H adatom on fcc Cu(110), one per surface cell, cell cross-section parallel to the surface: 108 Å²
functional: DFT (r2SCAN)
average Cu–H bond length between deposited atoms and the substrate: 1.63 Å